RPBE ΔSCF on r²SCAN+rVV10 geometries run on clean TiN(100) surface, N atom (in C3H10NSi; bonded to H and Si, and to Ti of the surface) of the adsorbed product of the step SiMe3(NHSiMe3) → SiMe3* + NHSiMe3*, surface coverage 0.86 nm⁻² (remark: its lab check passed, but had no case like this; the program warned about the relaxation's electronic state; the product may have lower forms; the hole is probably overscreened in this small cell) finished: core-level N 1s binding energy (from the Fermi level, calibrated to one measured line) = 397.21 eV, core-level N 1s binding-energy shift (relative to the substrate's own line) = 0.00 eV
PBEsol ΔSCF on r²SCAN+rVV10 geometries run on hydroxylated wurtzite ZnO(0001), with 5.6 bridging OH per nm², N atom (in C8H24N4Ta; bonded to 2 C and Ta; N-C 1.44 to 1.46 Å, N-Ta 2.10 Å; one of 2 alike) of the adsorbed product of the step O-H* + Ta(NMe2)5 → O-Ta(NMe2)4* + HNMe2, coverage 0.92 per nm² (remark: its lab check passed, but had no case like this; the slab has an unscreened polarization field; the slab's own field lowers the top's lines by roughly 0.2 eV against the substrate's; the product may have lower forms) finished: core-level N 1s binding energy (from the vacuum level of the adsorbate-free surface, calibrated to one measured line) = 400.55 eV
r²SCAN ΔSCF on r²SCAN+rVV10 geometries run on α-cristobalite SiO₂(101) with OSiMe3 and OH coverages of 2.4 and 2.4 nm⁻², N atom (in a molecule with no bond to the surface; bonded to 2 C and Si; one of 3 alike) of intact adsorbed SiH(NMe2)3, surface coverage 0.61 nm⁻² (remark: its lab check passed, but had no case like this; one of several forms of this termination) finished: core-level N 1s binding energy (from the vacuum level of the adsorbate-free surface, calibrated to one measured line) = 403.47 eV
PBEsol ΔSCF on r²SCAN+rVV10 geometries run on bare β-Si3N4(0001), N atom (bonded to 2 C and Si, and to Si of the surface; N-C 1.51 to 1.52 Å, N-Si 1.93 Å, N-surface Si 1.86 Å) of intact adsorbed SiH2(NEt2)2, coverage 0.67 per nm² (remark: its lab check passed, but had no case like this; the surface is metastable, as it has a lower form; partly dissociated, with a bond stretched by over 18%; at best metastable, as a reacted form is lower) finished: core-level N 1s binding energy (from the vacuum level of the adsorbate-free surface, calibrated to one measured line) = 405.28 eV, core-level N 1s binding-energy shift (relative to the substrate's own line) = 2.47 eV